Calculated properties

When the etch reaction GaF3(s) + HCl(g) → GaF2Cl(g) + HF(g) of solid GaF₃ (R-3c) is calculated with rev-vdW-DF2//r²SCAN+rVV10 (remark: only r2SCAN+rVV10 has a lab check's verdict), the ΔE_rxn per atom removed (overall reaction) is 1.81 eV.
We ran rev-vdW-DF2//r²SCAN+rVV10 on the reaction Zr* + 4 F* + CH4(g) → Zr vacancy + ZrF3(CH3)(g) + HF(g) at a top Zr atom (originally bonded to 6 F) on β-ZrF4(-111) (1.80 nm² cell) (remark: r2SCAN+rVV10 missed its lab check on which materials etch) and found that its ΔE_rxn per atom removed (overall reaction) is 4.35 eV.
When the reaction Sr* + 2 F* + H(Me2amd)(g) → Sr vacancy + SrF(Me2amd)(g) + HF(g) (Me2amd = N,N'-dimethylacetamidinate) at a top Sr atom (originally bonded to 7 F) on (111) surface of SrF₂ (1.29 nm² cell) is calculated with RPBE//r²SCAN+rVV10 (remark: r2SCAN+rVV10 missed its lab check on which materials etch), the ΔE_rxn per atom removed (overall reaction) is 5.56 eV.
We ran ωB97M-V//r²SCAN+rVV10 on the reaction La* + 3 F* + 3 H2(g) → La vacancy + LaH3(g) + 3 HF(g) at a top La atom (originally bonded to 9 F) on (0001) surface of LaF₃ (1.33 nm² cell) (remark: r2SCAN+rVV10 missed its lab check on which materials etch) and found that its ΔE_rxn per atom removed (overall reaction) is 13.86 eV.
When the etch reaction TiO2(s) + 4 HCOOH(g) → Ti(HCOO)4(g) + 2 H2O(g) of solid TiO₂ (I41/amd) is calculated with RPBE//r²SCAN+rVV10 (remark: only r2SCAN+rVV10 has a lab check's verdict), the ΔE_rxn per atom removed (overall reaction) is 0.79 eV.
We ran HSE06-D3(BJ)//r²SCAN+rVV10 on the reaction In* + 3 F* + HBr(g) → In vacancy + InF2Br(g) + HF(g) at a top In atom (originally bonded to 3 O and 3 F) on fluorinated bixbyite In₂O₃(111) with 3.4 F/nm² (1.78 nm² cell) (remark: r2SCAN+rVV10 missed its lab check on which materials etch) and found that its ΔE_rxn per atom removed (overall reaction) is 5.19 eV.
When the reaction Y* + 3 F* + 2 H(Me2amd)(g) → Y vacancy + YF(Me2amd)2(g) + 2 HF(g) (Me2amd = N,N'-dimethylacetamidinate) at a top Y atom (originally bonded to 8 F) on (010) surface of YF₃ (1.66 nm² cell) is calculated with rev-vdW-DF2//r²SCAN+rVV10 (remark: r2SCAN+rVV10 missed its lab check on which materials etch), the ΔE_rxn per atom removed (overall reaction) is 6.07 eV.
When the reaction Hf* + 4 Cl* + 3 HI(g) → Hf vacancy + HfClI3(g) + 3 HCl(g) at a top Hf atom (originally bonded to 4 O and 3 Cl) on chlorinated (1̄11) facet of m-HfO₂ carrying 9.2 Cl per square nanometre (1.31 nm² cell) is calculated with ωB97M-V//r²SCAN+rVV10 (remark: r2SCAN+rVV10 missed its lab check on which materials etch; includes the strain of a crowded layer; may include a rearrangement of the surface), the ΔE_rxn per atom removed (overall reaction) is 2.23 eV.